First-principles data

According to DFT (PBE), wurtzite AlN (space group P63mc) (-1% biaxial strain in the (0001) plane) has a frequency of the lowest Γ-point optical mode (negative values denote imaginary frequencies) of 232.2 cm⁻¹ and an average high-frequency dielectric constant of 4.539. Measurements on unstrained AlN (P63mc) find an electronic permittivity of 4.6.

According to DFT (PBE), SnPbSeTe (space group R3m) (at p = 1 GPa) has a frequency of the lowest Γ-point optical mode (negative values denote imaginary frequencies) of 27.84 cm⁻¹.

According to PET-OMat-S (machine-learned potential), Sn2Cu3Au3 (space group P-6m2) has a frequency of the lowest Γ-point optical mode (negative values denote imaginary frequencies) of 13.83 cm⁻¹.

According to PET-OMat-S (machine-learned potential), NiIrW2 (space group Pmmm) has a frequency of the lowest Γ-point optical mode (negative values denote imaginary frequencies) of 86.63 cm⁻¹.

According to rigid-ion Morse (force field), TiSc2SrO6 (space group R32) has a frequency of the lowest Γ-point optical mode (negative values denote imaginary frequencies) of -201.5 cm⁻¹.

At the DFT (PBEsol) level, ordered Ga0.5Al0.5N (space group P3m1) (-1% [1-100] uniaxial strain) shows a frequency of the lowest Γ-point optical mode (negative values denote imaginary frequencies) of 178.9 cm⁻¹.

At the DFT (PBEsol) level, Cu3Au-type Pt3Ti ((001)-plane biaxial strain: +2.4%, cell clamped out of plane) shows a frequency of the lowest Γ-point optical mode (negative values denote imaginary frequencies) of 85.26 cm⁻¹.

According to GFN1-xTB (tight binding), wurtzite AlP (space group P63mc) (+1% biaxial strain in the (0001) plane) has a frequency of the lowest Γ-point optical mode (negative values denote imaginary frequencies) of 95.16 cm⁻¹.

According to MACE-MPA-0 (machine-learned potential), Co6ScAsP3 (space group P-6m2) has a frequency of the lowest Γ-point optical mode (negative values denote imaginary frequencies) of 78.12 cm⁻¹.

At the PET-OMAD-S (machine-learned potential) level, NiAs2 (space group C2/c) (+1% [001] uniaxial strain) shows a frequency of the lowest Γ-point optical mode (negative values denote imaginary frequencies) of 16.79 cm⁻¹.

According to PET-OMat-S (machine-learned potential), Sc2Y2BN5 (space group R3m) has a frequency of the lowest Γ-point optical mode (negative values denote imaginary frequencies) of -518.0 cm⁻¹.

At the rVV10 level, VOCl (space group Pmmn) (+2.25% biaxial strain in the (001) plane) shows a frequency of the lowest Γ-point optical mode (negative values denote imaginary frequencies) of 106.5 cm⁻¹.

According to MACE-MPA-0 (machine-learned potential), TiNbAl2 (space group Pmmm) (on the lattice of TiWAl2) has a frequency of the lowest Γ-point optical mode (negative values denote imaginary frequencies) of 123.7 cm⁻¹.

According to DFT (PBE), Sr2H3I (space group P-3m1) (-1% [1-100] uniaxial strain) has a frequency of the lowest Γ-point optical mode (negative values denote imaginary frequencies) of 66.53 cm⁻¹, an average high-frequency dielectric constant of 4.552 and a direction-averaged n(0) of 2.134.

According to DFT (PBE), 3C-SiC (shear strain of +3% between the [001] and [110] directions) has a frequency of the lowest Γ-point optical mode (negative values denote imaginary frequencies) of 756.6 cm⁻¹, an average high-frequency dielectric constant of 7.015 and a direction-averaged n(0) of 2.649. Experimentally, unstrained SiC (3C, F-43m) has an electronic permittivity of 6.52 and a refractive index of 2.7 (300 K).

According to MACE-MPA-0 (machine-learned potential), TiZr2S6 (space group P-3m1) has a frequency of the lowest Γ-point optical mode (negative values denote imaginary frequencies) of 27.64 cm⁻¹.

According to DFT (PBEsol), ScInN2 (space group R-3m) (-0.8% biaxial strain in the (0001) plane) has a frequency of the lowest Γ-point optical mode (negative values denote imaginary frequencies) of 135.8 cm⁻¹ and an average high-frequency dielectric constant of 9.027.

According to DFT (LDA), YNaAsBr (space group R3m) ((0001) in-plane biaxial strain of -1%) has a frequency of the lowest Γ-point optical mode (negative values denote imaginary frequencies) of 76.84 cm⁻¹ and an average high-frequency dielectric constant of 6.897.

According to MACE-MPA-0+D3(BJ) (machine-learned potential), BiSb3S6 (space group Cm) has a frequency of the lowest Γ-point optical mode (negative values denote imaginary frequencies) of 49.83 cm⁻¹.

According to vdW-DF-cx, BiAgO2 (space group R-3m) has a frequency of the lowest Γ-point optical mode (negative values denote imaginary frequencies) of 55.98 cm⁻¹.

According to DFT (PBEsol), GeSi7 (space group Pm) (+2.4% uniaxial strain along [001]) has a frequency of the lowest Γ-point optical mode (negative values denote imaginary frequencies) of 76.65 cm⁻¹.

According to PET-MAD-S 1.6 (machine-learned potential), La2Au2GePb (space group P3m1) has a frequency of the lowest Γ-point optical mode (negative values denote imaginary frequencies) of 41.18 cm⁻¹.

At the DFT (PBEsol) level, TiVN2 (space group Pmm2) shows a frequency of the lowest Γ-point optical mode (negative values denote imaginary frequencies) of 253.9 cm⁻¹.

According to SevenNet-0 (machine-learned potential), Ga4Cu4NiPd (space group P4mm) (remark: doubtful: it relaxed to a cell whose proportions differ from the given one's by over 8%) has a frequency of the lowest Γ-point optical mode (negative values denote imaginary frequencies) of 39.94 cm⁻¹.